Sc2Ni3Ge [#166] was studied in r2SCAN, where its states at the Fermi level per eV per atom of its element (Sc 3d) equals 0.53, its states at the Fermi level per eV per atom of its element (Ni 3d) equals 0.37, its states at the Fermi level per eV per atom of its element (Ge 4s) equals 0.034 and its states at the Fermi level per eV per atom of its element (Ge 4p) equals 0.26.

Within r2SCAN, Sr3Ag2In [P4/mmm] is found to have a resistivity times mean free path along worst axis of 32.1 ×10⁻¹⁶ Ω m².

MgMnP2O7 [#14] was studied in r²SCAN+U shifted to the HSE06 gap, where its refractive index at long wavelengths equals 1.64, its electronic permittivity equals 2.68, its refractive index at 589 nm equals 1.65, its birefringence at long wavelengths equals 0.018, its birefringence at 589 nm equals 0.018 and its Abbe number equals 75.

Within r²SCAN+rVV10, Li2S2O6·2H2O [Pnma] is found to have an elastic constant (C44) of 25.7 GPa, an elastic constant (C55) of 24.4 GPa and an elastic constant (C66) of 17.9 GPa.

Within r2SCAN, CaCdGe [#189] is found to have an absorption of a small sphere in water (400 to 700 nm) of 12 μm²/μm³ and an absorption of a small sphere in water (700 to 1350 nm) of 1.4 μm²/μm³.

La3Sb2Se [#71] was studied in r²SCAN+rVV10, where its elastic constant (C44) equals 21.3 GPa, its elastic constant (C55) equals 67.3 GPa and its elastic constant (C66) equals 22.4 GPa.

ThCr2Si2-type ScCo2Si2 was studied in r2SCAN, where its mean Bader basin volume (Sc) equals 10.7 Å³, its mean Bader basin volume (Co) equals 13.7 Å³ and its mean Bader basin volume (Si) equals 14.5 Å³.

Within r2SCAN, MgPd4PtAs [#123] is found to have an electrons per atom (filled shells, Pd 4d) of 9.3, a band centre from the Fermi level (filled shells, Pd 4d) of -2.77 eV, an electrons per atom (filled shells, Pt 5d) of 9.3, a band centre from the Fermi level (filled shells, Pt 5d) of -2.45 eV, an electrons per atom (filled shells, As 4s) of 1.6 and a band centre from the Fermi level (filled shells, As 4s) of -12.07 eV.